First-principles data

Q: What does r2SCAN+rVV10 give for the reaction O-AlMe(OiPr)* + OH → O-Al(OH)(OiPr)* + Me (ligand's substitution by a radical; following O-H* + AlMe2(OiPr) → O-AlMe(OiPr)* + CH4; the grafted Al is bonded to one O and one OH of the surface) on α-cristobalite SiO2(101) terminated by 4.9 non-geminal single silanol groups per nm² (periodic surface cell, 1.63 nm²)?
A: The Al-O bond length of the newly formed bond in the product is 1.70 Å.